Computed values

KMnS2 (potassium manganese sulfide) [C2/c, #15], start: r²SCAN; DFT (r2SCAN); band gap of the r2SCAN run from which G0W0 starts 0.71 eV
Mg3CoO4 (magnesium cobalt oxide) [Pm-3m, #221], start: r²SCAN; DFT (r2SCAN); band gap of the r2SCAN run from which G0W0 starts 1.51 eV
NiAl2O4 [Imma], start: r²SCAN; DFT (r2SCAN); band gap of the r2SCAN run from which G0W0 starts 1.52 eV
Ni7MnO8 (nickel manganese oxide) [Fm-3m, #225], start: r²SCAN; DFT (r2SCAN); band gap of the r2SCAN run from which G0W0 starts 1.04 eV